Simulation summary

a free pair of neutral lanthanum and lead atoms (lowest electronic state found, relative to the separated-atom limit) was studied in scalar-relativistic r²SCAN (remark: not checked against measurements), where its interatomic potential energy U(r) at r = 0.4 Å equals 9612.5 eV, its interatomic potential energy U(r) at r = 0.45 Å equals 6765.7 eV, its interatomic potential energy U(r) at r = 0.5 Å equals 4914.4 eV, its interatomic potential energy U(r) at r = 0.6 Å equals 2706.8 eV, its interatomic potential energy U(r) at r = 0.7 Å equals 1568.8 eV and its interatomic potential energy U(r) at r = 0.8 Å equals 959.8 eV. Within BEEF-vdW on rev-vdW-DF2 geometries, an ordered monolayer of the phosphonic acid C4H11O3P (R-PO(OH)2 → RPO3H* + ½ H2, R = butyl) on pristine (110) facet of Cu (4.46 molecules/nm², 2 per cell) (remark: not checked against measurements) is found to have a bare-substrate work function of 4.65 eV. NH2 on the bare rhenium (0001) surface (molecular adsorption, coverage 0.95 nm⁻²) was studied in vdW-DF2 (remark: the same calculation in r2SCAN+rVV10 missed its lab check), where its adsorbate binding energy Eb (more negative = stronger binding) equals -2.77 eV. Within optB88-vdW//rev-vdW-DF2, the reaction Rh(EtCp)(cod)* → Rh(cyclo[C(CHCH3)CHCHCHCH])(cod)* + H* on Rh(211) precovered with 1.1 (EtCp) per nm² (1.78 nm² cell, cod: 1,5-cyclooctadiene) (remark: the same calculation in rev-vdW-DF2 missed its lab check on clean surfaces' barriers; an adsorbate's ring lies on the surface, and has nearly left its metal) is found to have a reaction barrier measured from the adsorbed reactant of 0.93 eV. A Cl atom (in Cl5Si2; bonded to Si; one of 4 alike) of the adsorbed product of the step O-H* + Si2Cl6 → O-Si(SiCl3)Cl2* + HCl (SiCl3 = trichlorosilyl) on hydroxylated (111) surface of bixbyite-type In2O3 with a bridging OH coverage of 3.4 nm⁻² (surface coverage 0.56 nm⁻²) was studied in r²SCAN+rVV10 (remark: the product may have lower forms), where its length of the Cl–Si bond equals 2.04 Å and its height above the topmost non-hydrogen atom of the adsorbate-free surface equals 2.2 Å. A Zn atom (neighbours O at 2.02, 2.06, 2.08 and 2.18 Å; H at 1.69 Å; nearest metal In at 3.21 Å; 1.69 Å from the defect) at an O vacancy holding one H (charge -1; as H on metal; the missing O was bonded to 1 In, 1 Ga and 1 Zn; nearest metals In at 1.8 Å, Zn at 2.1 Å, Ga at 2.3 Å, In at 3.2 Å and In at 3.3 Å) in amorphous In-Ga-Zn-O (In:Ga:Zn = 2:3:1) was studied in r²SCAN ΔSCF (remark: not checked against measurements; a learned potential made the glass; it may ionize in a larger cell; metals trap two of the electrons, and in HSE06 such forms are almost never as stable as charge +1; includes a lasting rearrangement of the glass; without the cell's charged background, about 0.2 eV higher per unit of positive charge), where its EB(Zn 2p) − ⟨EB(Zn 2p, defect-free film)⟩ equals -0.47 eV. A substitutional As impurity at the Bi site in paraguanajuatite (Bi2Se3) (chemical potentials referenced to the elemental phases) was studied in r²SCAN+rVV10 with HSE06 band edges (remark: not checked against measurements), where its midgap formation energy equals 0.91 eV and its thermodynamically stable charge state at EF = E_VBM + Eg/2 equals 0.00 e. The reaction SiH3(NiPr2) → SiH3* + NiPr2* (dissociative adsorption) on clean aluminum (111) surface (1.10 nm² simulation cell) was studied in r²SCAN+rVV10 (remark: not checked against measurements), where its reactant adsorption energy (negative if bound) equals -0.52 eV, its E(product) − E(separated reactants) equals 0.42 eV and its reaction energy for the lowest-energy site found, from separated reactants to product equals -0.34 eV. B diffusion along the Σ13 symmetric tilt grain boundary of bcc Mo with boundary plane (510) and tilt axis [001] was studied in RPBE (remark: the same calculation in r2SCAN missed its lab check), where its activation energy for diffusion along [001] (including any defect formation energy) equals 2.60 eV, its activation energy for diffusion along [1-50] (including any defect formation energy) equals 3.50 eV, its minimum activation energy over directions, referenced to bulk diffusion equals 1.40 eV and its segregation-corrected activation energy difference, Qgb + E_seg − Q_bulk (easiest direction) equals -2.23 eV. a single platinum adatom on the germanium (100)-(2×1) surface with one hydrogen atom bonded to every dimer atom was studied in r²SCAN+rVV10 (remark: a lower site may have been missed; the adatom is metastable, as it's lower once it enters or rearranges the surface; it has partly or wholly broken a bond of the surface), where its adatom–H bond length (shortest) at the most stable site equals 1.57 Å, its Δz from the clean surface's topmost atom, at the most stable binding site equals -1.14 Å, its Bader charge at the most stable site equals -0.59 e and its magnitude of the Hirshfeld atomic spin population N↑ − N↓ of the adatom at the minimum-energy site equals 0.00 μ_B. one CH4 molecule on free-standing graphene with a six-atom hole (one ring) was studied in rev-vdW-DF2 on r²SCAN+rVV10 geometries (remark: r2SCAN+rVV10 missed its lab check on the few such cases measured; one such state, which may not be the lowest), where its energy relative to the free gas, dissociated and chemisorbed equals -8.72 eV. Ga on Sn's site next to Zn on Sn's site in rutile SnO2 [P42/mnm] (charge -2, spin 1/2, about Cs symmetry, nucleus: Sn with 6 O at 1.99 to 2.11 Å, 3.71 Å from the atom with the most spin) was studied in DD-PBE0 on HSE06 geometries (remark: the isotropic part lacks core polarization), where its isotropic component of the tin-119 hyperfine tensor equals 8.68 MHz and its anisotropic ¹¹⁹Sn hyperfine coupling constant b (A∥ = a + 2b) equals -0.47 MHz. InMe3 adsorbed on α-cristobalite SiO2(101) with 4.9 Si-H per nm² (coverage 0.61 per nm², intact) was studied in r²SCAN+rVV10 (remark: not checked against measurements), where its adsorbate binding energy Eb (more negative = stronger binding) equals -0.56 eV. Within PBEsol ΔSCF on r²SCAN+rVV10 geometries, a surface Hf atom (bonded to 6 O, and to O of the adsorbate; 1.3 Å below the adsorbate-free surface's top heavy atom) beside reacted SiMe3(OH) (split into C3H9OSi (on Hf) and H (on O)) on clean m-HfO2(-111) (surface coverage 0.76 nm⁻²) (remark: its lab check passed, but had no case like this; its calibration, in a metal, may not carry over; other products may be lower; less sure for a transition metal in a compound) is found to have a binding energy Eb of the hafnium 4f7/2 level with respect to the vacuum level of the surface without adsorbates (calibrated to one measured line) of 20.98 eV. Interstitial Mn in Ni3Si [Pm-3m] was studied in RPBE on r²SCAN geometries (remark: not checked against measurements; it pushes an atom of Ni off its site), where its dissolution energy of Mn, referenced to bulk Mn equals 3.28 eV. Within PBEsol on r²SCAN+rVV10 geometries, a shorted capacitor of tetragonal (P42/nmc) ZrO2 (100) between N-ended TiN(111) electrodes (8 cation planes thick, clamped to the polar phase's lattice, pseudocubic indices, fourfold axis in the plane along the polar phase's long axis, rock-salt TiN strained to fit the film, abrupt single-domain model) (remark: not checked against measurements; an electrode reconstructed; an electrode reconstructed in the reference capacitor) is found to have a relative energy (same capacitor with a polar film = 0) of 87 meV per formula unit and a part of the energy relative to the polar capacitor that comes from the two interfaces and the field of 0.49 J m-2. the Si-H bond cleavage of cluster Si(GeH3)3-H (SiGe model) by HF2⁻(aq) with NH4⁺(aq) (with 3 extra water molecules treated explicitly, 1 mol L⁻¹ preassembled etchant, via an associative pathway) was studied in B3LYP-D4/C-PCM (remark: this method missed its lab check), where its free-energy increase ΔG at 25 °C between the two states identified by ωB97M-V as setting the barrier equals 105.2 kJ mol⁻¹. A Zn atom (bonded to 5 O at 1.95 to 2.32 Å) in amorphous In-Ga-Zn-O (In:Ga:Zn = 1:1:4) (sample 5, generated by quenching, no defect introduced) was studied in HSE06 on r²SCAN geometries (remark: such values missed their lab check; a learned potential made the glass), where its ⁶⁷Zn NMR quadrupolar coupling parameter C_Q equals -21.8 MHz. A substitutional Co impurity at the Ti site in rutile (TiO2) (charge +2, spin 3/2, about Cs symmetry, nucleus: O with 3 Ti at 1.87 to 2.14 Å, 2.72 Å from the atom with the most spin) was studied in hybrid DFT (HSE06) (remark: a lower, rearranged state exists), where its p contribution to the site's PAW-sphere spin magnetisation equals 0.046 electrons. Within hybrid DFT (HSE06), interstitial O in amorphous In-Zn oxide (In:Zn = 1:1) (at a site where it rests at charge 0 as a peroxide ion, with O bonded to Zn at 1.96 Å, Zn at 2.09 Å, and O bonded to Zn at 2.06 Å, In at 2.13 Å) (remark: a learned potential made the glass; not checked against measurements, and a related check on crystals missed; a single hole may be bound too weakly; one site in one model) is found to have a (−1/0) level's depth below the conduction band minimum of -0.07 eV, a (−2/−1) level's depth below the conduction band minimum of 1.04 eV, a (−1/0) level relative to the valence band maximum of 1.94 eV and a (−2/−1) level relative to the valence band maximum of 0.83 eV. The reaction In-O + H2S → In-SH + H-O of one molecule with one In-O bond in a-InGaZnO4 (at one 2.07 Å bond picked for a low transition state and for a low product, with the attacked In bonded to 5 O, and the leaving O to 1 Zn, 2 Ga and 1 In at angles of 93°, 117° and 129° to the bond) was studied in r²SCAN+rVV10 (remark: a learned potential made the glass; other bonds change too; the molecule splits at another bond first; the attacked bond doesn't fully break), where its ZPE correction to the reaction energy (from the gas-phase molecule and pristine glass) equals 0.18 eV. The reaction SiH2Cl2(g) + NH2* → NH(SiH2Cl)* + HCl(g) (exchange with a surface group; the two bonds swap partners) at a surface In atom on H-precovered InN(0001), reaction site excepted (θ_H = 0.75 ML, neighbouring In site occupied by H, cell area 1.30 nm²) was studied in transition-state theory on RPBE//r²SCAN+rVV10 (remark: not checked against measurements; a higher saddle may lie on the way; the saddle may be that of another motion; the surface rearranged as it relaxed), where its log10 of the number of barrier crossings per second per free site from the gas at 1 Torr, 400 °C equals -2.2, its log10 of the number of barrier crossings per second per free site from the gas at 1 Torr, 550 °C equals -1.3, its log10 of the number of barrier crossings per second per free site from the gas at 1 Torr, 700 °C equals -0.6, its log10(k/s⁻¹) from an intermediate at 400 °C equals 2.5, its log10(k/s⁻¹) from an intermediate at 550 °C equals 4.6 and its log10(k/s⁻¹) from an intermediate at 700 °C equals 6.1. Within PBEsol + Boltzmann transport with a constant mean free path, monoclinic Co2 Pd1 Se12 Ta4 [C2/m, #12] (at the r2SCAN equilibrium geometry, lattice constants ordered b < a < c) (remark: the same calculation in r2SCAN missed its lab check; without dispersion, so weakly bound layers or chains may lie too far apart; its Fermi surface is small, so slight doping could change this greatly; may not be converged; so anisotropic that a polycrystal's value can lie far from the mean; numerically unsure, as it hardly conducts in one direction) is found to have a directional mean of the ordinary Hall coefficient for ωcτ ≪ 1 at 295 K (RH < 0 for electrons) of -134 ×10⁻¹⁰ m³/C. the gas-phase ligand exchange Ti(CH3)2Cp2 + BH3 → TiH(CH3)Cp2 + BH2CH3 was studied in PBE0-D3(BJ)//ωB97X-D3(BJ) (remark: not checked against measurements), where its molar reaction enthalpy ΔrH at T = 298 K equals -50.8 kJ mol⁻¹.